Crystal	Case	Functional	Remark	Short lattice constant of the pseudocubic cell [angstrom]	Pseudocubic lattice parameter bpc, with apc ≤ bpc ≤ cpc [angstrom]	Long-axis lattice parameter of the pseudocubic cell [angstrom]
P21/c monoclinic Hf0.5Zr0.5O2 with 6.25% Gd and 3.12% Si cation-site substitution and 1.56% compensating O-site vacancies	zero external stress, random alloy modelled by one Zr15Hf14Gd2SiO63 SQS	r²SCAN+rVV10	not checked against measurements	5.152	5.203	5.325
m-phase Hf0.5Zr0.5O2 with P21/c symmetry	film constrained in plane to the (011) net of the polar phase, biaxially strained by +1%, own lowest-energy orientation, alloy modeled by one Hf16Zr16O64 SQS	r²SCAN	not checked against measurements	5.020	5.243	5.319
Zn-doped tetragonal (P42/nmc) ZrO2 with Zn on 3.12% of cation sites and compensating vacancies on 1.56% of O sites	film constrained in plane to the (001) net of the polar phase, biaxially strained by 0%, own lowest-energy orientation, alloy modeled by one Zr31ZnO63 SQS	r²SCAN+rVV10	not checked against measurements	5.058	5.080	5.264
Nd-doped tetragonal (P42/nmc) HfO2 with Nd on 6.25% of cation sites and compensating vacancies on 1.56% of O sites	film constrained in plane to the (111) net of the polar phase, biaxially strained by +2%, own lowest-energy orientation, alloy modeled by one Hf30Nd2O63 SQS	LDA	not checked against measurements; the tetragonal cell is distorted, and is tetragonal only on average	5.066	5.110	5.128